Computed values

- (001)-oriented monoclinic AuSn$_{2}$ surface (space group C2/c, no. 15), 6.4 Å film: vdW-DF2 (remark: doubtful) DOS near E$_{F}$ (about ±0.2 eV) 0.610 states/eV per atom
- (100)-oriented tetragonal Ta$_{2}$NbW$_{5}$ surface (space group I4/mmm, no. 139), 4.5 Å film: HSE06 (remark: doubtful: it includes the strain energy of another functional's geometry) surface energy per unit area 3.34 J m-2
- (010)-oriented orthorhombic Mg$_{8}$Au$_{3}$Sn$_{2}$ surface (space group Cmmm, no. 65), 13.7 Å film: mBEEF vacuum work function 4.59 eV
- monoclinic HfZrSnS$_{2}$Se$_{4}$ (space group Cm, no. 8): MACE-MPA-0+D3(BJ) (machine-learned potential) cell volume per atom 23.7 Å^3/atom